Calculated properties

Within r²SCAN, a Ga atom (bonded to 4 O; 3.42 Å from the defect) at an O vacancy holding one H (charge -1; as H on metal; the missing O was bonded to 1 In and 3 Zn; nearest metals In at 1.4 Å, Zn at 2.2 Å, Zn at 2.4 Å, Zn at 3.0 Å and In at 3.2 Å) in amorphous-phase InGaZnO₄ (remark: not checked against measurements; a learned potential made the glass; metals trap two of the electrons, and in HSE06 such forms are almost never as stable as charge +1; includes a lasting rearrangement of the glass; without the cell's charged background, about 0.2 eV higher per unit of positive charge; with the core hole its sign may differ) is found to have an initial-state contribution to the Ga 1s binding energy shift from the average over Ga atoms in the defect-free film of -0.09 eV and an initial-state Ga 1s core-level binding energy shift relative to the same atom in the defect-free structure of 0.14 eV.